Mg substituting for Al at the Σ3 (111)[1-10] symmetric tilt grain boundary in RhAl with the CsCl structure, substituting on the most compressed Al site, one solute atom per 0.61 nm² by r2SCAN (remark: not checked against measurements) → segregation energy from a substitutional site in bulk RhAl (negative if bound) 0.10 eV
Mn_Al at the RhAl(110)/α-quartz SiO₂(0001) coincidence interface with O-terminated SiO₂, substituting for Al 3.3 Å from the interface plane, one solute atom per 1.25 nm², matched at 10:6 surface cells, rotated by 0°, SiO2 strained by 0.9% and -1.1% by r2SCAN (remark: not checked against measurements; an idealized interface, with no sites tried inside the SiO2; the partner has distorted) → segregation energy from a substitutional site in bulk RhAl (negative if bound) 0.49 eV